lithiowodginite (LiTa3O8); r2SCAN; heat of formation: -3.04 eV per atom
Zn2GeS4 (space group I-42m, #121); ensemble Monte Carlo (on r²SCAN's valleys corrected by HSE06); percentage fall in electron velocity from its maximum on doubling the field: 25 %; electron vd,max: 1.11 10⁷ cm/s; electric field to reach 90% of the maximum electron drift velocity: 62 kV/cm; μe along the field (Monte Carlo): 240 cm²/(V s); field strength at which the electron drift velocity vd peaks: 89 kV/cm; average carrier energy for electrons under a 100 kV/cm applied field: 0.149 eV
zinc rhodium oxide spinel, (111) surface plane; r2SCAN; VBM depth below vacuum: 4.19 eV
YCoAl2 (space group Cmcm, #63); r2SCAN; magnetic moment: 0.00 μB per atom
lithium calcium silicate (space group I-42m, #121); Boltzmann equation in r²SCAN; fractional contribution of intermode tunnelling to κph at T = 300 K from the phonon Boltzmann equation in r2SCAN: 5.00 %; ratio of maximum to minimum directional lattice thermal conductivity at 300 K from the Boltzmann transport equation with the r2SCAN functional: 1.54; lowest directional κL at 300 K (r2SCAN): 5.83 W/m-K; r2SCAN Boltzmann-equation mean phonon linewidth relative to frequency at 300 K: 1.70 %; r2SCAN BTE lattice thermal conductivity at 300 K, averaged over x, y and z: 7.93 W/m-K
La2CuSb4 (space group P-4m2, #115); r²SCAN+rVV10; Ep,mid/Ep,max of the three principal plasma energies: 1; solar-weighted absorptance of a planar surface: 46 %; visible light transmittance of a film 200 nm thick: 0.00 %; plasmonic figure of merit −ε′/ε″ at 555 nm: 0.00; R(555 nm): 40 %; polarization-dependent reflectance difference (555 nm): 5 points
Pb2Sn2As3 (space group R-3m, #166), (0001) surface plane; r²SCAN+rVV10; E_surf: 0.54 J m-2
PbAl4O8 (space group C2/m), (100) surface; r2SCAN; E_surf: 1.28 J m-2